DFT results

compound & symmetry & system & functional & result \\
\hline
zinc-blende BePo & - & - & PBEsol, with HSE06's band energies & relative contribution of acoustic modes to the resistivity of holes, to the nearest 5% 30 %; hole mobility along the highest-mobility axis (full matrix elements) 820 cm²/(V s); p-type Seebeck coefficient magnitude predicted by that model for 10¹⁸ carriers/cm³ 340 μV K⁻¹; hole DOS effective mass from the HSE06 band structure 0.46 m0; hole mobility weighted by the density-of-states effective mass to the power 3/2 260 cm²/(V s) \\
Ga3Mn2 & P4/m & (121)-oriented surface & DFT (r2SCAN) & surface formation energy 0.89 J/m² \\
MoLuO4 & C2/c & - & r²SCAN+rVV10 & ρ 7.94 g/cm³; formation energy with respect to competing phases 9 meV per atom; energy of cohesion 6.58 eV per atom \\
BaLi2Te2 & I4/mmm & - & r²SCAN+rVV10 with independent particles and HSE06's gap, at long wavelengths & independent-particle birefringence Δn in the long-wavelength limit 0.050; n(0) (IPA) 2.43 \\